Calculations on Au1 Hf2 Ru1 (space group Fm-3m) with PBEsol yield a volume per atom of 17.8 A^3/atom.